formula	system	functional	remark	result
Sb-doped Σ3 (111)[11̄0] symmetric tilt grain boundary in bcc Mo	one solute atom per 0.69 nm²	PBEsol	only its sign in r2SCAN was checked against measurements	Rice-Wang strengthening energy per solute atom (positive = strengthening, negative = embrittling), solute in its most stable site on either fracture surface -2.01 eV
silicon at the coincidence-lattice interface of iridium (111) with the nitrogen-terminated (0001) face of WC-type TaN	one solute atom per 1.02 nm², matched at 16:13 surface cells, rotated by 13.9°, TaN strained by 2.7% and 2.7%	r2SCAN	this method missed its lab check; an idealized interface, with no sites tried inside the TaN; the fracture surfaces are metastable	Δ(2γ_int) per solute atom in the Rice-Wang model, solute on the TaN fracture surface (negative = embrittling) 0.46 eV; change in ideal work of separation per unit area on solute segregation, solute remaining on the TaN surface 0.07 J/m2
substitutional Cu on the Co site at the coincidence-site interface of Si-terminated CoSi₂(111) and elemental Ru(0001)	one solute atom per 0.86 nm², matched at 7:13 surface cells, rotated by 5.2°, Ru strained by 2% and 2%	r2SCAN	this method missed its lab check; an idealized interface, with no sites tried inside the Ru; the conductor would break within itself first	free-surface minus interface segregation energy per solute atom (Rice-Wang, negative = embrittling), with the solute on the Ru fracture surface 1.17 eV; solute-induced change in work of separation, with the solute on the Ru side after fracture 0.22 J/m2
interstitial B at the coincidence interface of Al-terminated θ-CuAl2(001) with Ti(0001)	one solute atom per 1.08 nm², matched at 3:15 surface cells, rotated by 15°, Ti strained by 0.1% and -3.6%	RPBE	the same calculation in r2SCAN missed its lab check; an idealized interface, with no sites tried inside the Ti; the partner has distorted; may depend strongly on the coverage; the interface was relaxed in a higher electronic state; a lower, rearranged form isn't counted; the conductor would break within itself first; the fracture surfaces are metastable	Δ(2γ_int) per solute atom in the Rice-Wang model, solute on the CuAl₂ fracture surface (negative = embrittling) 1.98 eV
substitutional Zn on the Cu site at the coincidence-site-lattice interface between Al-terminated θ-CuAl₂(001) and bilayer graphene	one solute atom per 1.08 nm², matched at 3:20 surface cells, rotated by 15°, graphene strained by 3.5% and -0.4%	r2SCAN+rVV10	the same calculation in r2SCAN missed its lab check; an idealized interface, with no sites tried inside the graphene	Δ(2γ_int) per solute atom in the Rice-Wang model, solute on the CuAl₂ fracture surface (negative = embrittling) 0.03 eV; change in ideal work of separation per unit area on solute segregation, solute remaining on the CuAl₂ surface 0.00 J/m2
Mn on a Ni site at the Σ7 (321)[1̄11] symmetric tilt grain boundary of CsCl-structured NiAl	one solute atom per 0.92 nm²	PBEsol	not checked against measurements	free-surface minus interface segregation energy per solute atom (Rice-Wang, negative = embrittling), with the solute at its as-cleaved surface site 0.13 eV
cobalt substituting for aluminum at the Σ9 (221)[11̄0] symmetric tilt grain boundary in CsCl-type RuAl	one solute atom per 0.80 nm²	r2SCAN	not checked against measurements; may not be fully relaxed; the fracture surfaces are metastable	Rice-Wang strengthening energy per solute atom (positive = strengthening, negative = embrittling), solute in its most stable site on either fracture surface 0.09 eV; solute-induced change in work of separation, with the solute at its most stable site on either fracture surface 0.02 J/m2; free-surface segregation energy ΔE_seg^FS in RuAl, relative to the solute on a substitutional bulk site, for the most stable site on either fracture surface (negative = segregation favored) -0.10 eV
F at the Σ5 (001) twist grain boundary in fcc Cu	one solute atom per 0.64 nm²	RPBE	only its sign in r2SCAN was checked against measurements	Rice-Wang strengthening energy per solute atom (positive = strengthening, negative = embrittling), solute in its most stable site on either fracture surface -1.73 eV
Nb at the Ir(111)/TiN(111) coincidence interface with Ti-terminated TiN	one solute atom per 1.02 nm², matched at 16:13 surface cells, rotated by 13.9°, TiN strained by 0.8% and 0.8%	RPBE	the same calculation in r2SCAN missed its lab check; an idealized interface, with no sites tried inside the TiN; the conductor would break within itself first	Δ(2γ_int) per solute atom in the Rice-Wang model, solute on the TiN fracture surface (negative = embrittling) 3.36 eV
Sn at the Rh(111)/3C-SiC(111) coincidence interface with Si-terminated SiC	one solute atom per 0.75 nm², matched at 4:3 surface cells, rotated by 30°, SiC strained by 0.7% and 0.7%	RPBE	the same calculation in r2SCAN missed its lab check; an idealized interface, with no sites tried inside the SiC; the conductor would break within itself first; includes a transfer of charge that parted faces wouldn't have	Δ(2γ_int) per solute atom in the Rice-Wang model, solute on the SiC fracture surface (negative = embrittling) -0.83 eV
germanium at the coincidence-lattice interface of ruthenium (0001) with the nitrogen-terminated (111) face of TiN	one solute atom per 1.01 nm², matched at 16:13 surface cells, rotated by 13.9°, TiN strained by 0.3% and 0.3%	r2SCAN	this method missed its lab check; an idealized interface, with no sites tried inside the TiN	Δ(2γ_int) per solute atom in the Rice-Wang model, solute on the TiN fracture surface (negative = embrittling) -1.26 eV; change in ideal work of separation per unit area on solute segregation, solute remaining on the TiN surface -0.20 J/m2
interstitial O at the coincidence interface of C54 TiSi2(001) with Ta-terminated WC-type TaN(0001)	one solute atom per 1.38 nm², matched at 7:19 surface cells, rotated by 4.2°, TaN strained by -1.2% and -1.8%, with a the shortest axis and c the longest	PBEsol	the same calculation in r2SCAN missed its lab check; an idealized interface, with no sites tried inside the TaN; may depend strongly on the coverage; the conductor would break within itself first	Δ(2γ_int) per solute atom in the Rice-Wang model, solute on the TiSi₂ fracture surface (negative = embrittling) -0.36 eV
Mn at the coincidence-site interface formed by Rh(111) and wurtzite-type AlN(0001̄) with N termination	one solute atom per 0.75 nm², matched at 4:3 surface cells, rotated by 30°, AlN strained by -0.1% and -0.1%	RPBE	the same calculation in r2SCAN missed its lab check; an idealized interface, with no sites tried inside the AlN; includes a transfer of charge that parted faces wouldn't have	Δ(2γ_int) per solute atom in the Rice-Wang model, solute on the AlN fracture surface (negative = embrittling) -1.05 eV
Ni-for-Ti substitution at the (113) twin interface in TiSi₂ with the C54 structure	one solute atom per 0.72 nm², with a the shortest axis and c the longest	r2SCAN	not checked against measurements; the fracture surfaces are metastable	Rice-Wang strengthening energy per solute atom (positive = strengthening, negative = embrittling), solute in its most stable site on either fracture surface -0.49 eV; solute-induced change in work of separation, with the solute at its most stable site on either fracture surface -0.11 J/m2; free-surface segregation energy ΔE_seg^FS in TiSi₂, relative to the solute on a substitutional bulk site, for the most stable site on either fracture surface (negative = segregation favored) -2.38 eV
Mn substituted at Al sites of the NiAl(110)/wurtzite AlN(0001̄) coincidence interface, N-terminated on the AlN side	one solute atom per 0.93 nm², matched at 8:11 surface cells, rotated by 12.4°, AlN strained by 3.7% and -2.7%	RPBE	the same calculation in r2SCAN missed its lab check; an idealized interface, with no sites tried inside the AlN; the conductor would break within itself first	Δ(2γ_int) per solute atom in the Rice-Wang model, solute on the NiAl fracture surface (negative = embrittling) -0.07 eV
cobalt on Ni sites in the NiAl(110) / Si-terminated 3C-SiC(111) coincidence interface	one solute atom per 1.16 nm², matched at 10:14 surface cells, rotated by 10.9°, SiC strained by 1.4% and -0.6%	PBEsol	the same calculation in r2SCAN missed its lab check; an idealized interface, with no sites tried inside the SiC; includes a transfer of charge that parted faces wouldn't have	Δ(2γ_int) per solute atom in the Rice-Wang model, solute on the SiC fracture surface (negative = embrittling) 1.44 eV